crystal & symmetry & system & functional & result \\
\hline
wurtzite GaAs & - & under +3.6% shear between [0001] and [1-100] & PBEsol+D3(BJ) & strain energy per atom 3.142 meV atom⁻¹; shear stress 1.243 GPa \\
BaSrZr2O6 & Imm2 & +2% strain along the [100] axis, no transverse cell relaxation & DFT (PBEsol) & strain energy per atom 4.361 meV atom⁻¹; uniaxial stress (+ tensile, − compressive) 5.236 GPa \\
LiAlSiGeO6 & P2 & biaxially strained by +0.5% in the (010) plane & PET-OMat-S (machine-learned potential) & strain energy per atom 0.234 meV atom⁻¹; mean in-plane stress (negative in compression) 0.541 GPa \\
Cs3AuGe4 & Pmmn & +2.4% biaxial strain in the (001) plane & MACE-MPA-0+D3(BJ) (machine-learned potential) & strain energy per atom 4.616 meV atom⁻¹; mean in-plane stress (negative in compression) 0.805 GPa \\